Simulation summary

crystal & space group & system & expt. & theory & remark & result \\
\hline
TaBiS$_2$Se$_2$ & Cm, No. 8 & - & - & PBE+D3(BJ) & - & volume 23.7 Å^3/atom \\
InP & - & (110) film, about 8 Å thick, with Sb for the outermost P & - & DFT (PBE) & - & avg. NN distance r$_{NN}$ 2.605 Å; vertical distance between the top and bottom atoms 7.604 Å; d$_{NN}$ between a substituted site and the rest of the film 2.773 Å \\
AlInMgO$_4$ & R3m, No. 160 & neutral aluminum self-interstitial (Al$_\text{i}$), vs. pure elements, 28 atoms/cell & - & DFT (PBE) & doubtful: it includes the strain energy of another functional's geometry & E$_{form}$ 4.31 eV \\
Y2ScAlO6 & P-6m2 & neutral H interstitial, 30-atom cell & - & DFT-LDA & - & net spin magnetization integrated over the cell 1 μB; maximum local spin moment 0.438 μB \\
sodium tellurite & P$\bar{3}$, No. 147 & - & - & DFT-LDA & - & m$_h$* (harmonic average over directions) 3.298 m_e \\
Ga$_4$Se$_3$S & P3m1, No. 156 & neutral gallium self-interstitial (Ga$_\text{i}$), vs. pure elements, 32 atoms/cell & - & PET-MAD-S 1.6+D3(BJ) (machine-learned potential) & - & E$_{form}$ 1.64 eV \\
α-boron oxide & - & - & band gap 9.0 eV (α, hexagonal) & HSE06@PBE & - & calculated largest eigenvalue gap in the neighborhood of the Fermi level 8.523 eV; calculated energy of the lowest unoccupied state relative to the highest occupied state 8.523 eV \\
InGaO$_3$ & R3c, No. 161 & (11$\bar{2}$0) facet, 7.9 Å thick film & bulk InGaO3 (β-Ga2O3 type, C2/m): band gap 3.3 eV (approximate) & HSE06@PBE & - & calculated bandgap energy 2.83 eV \\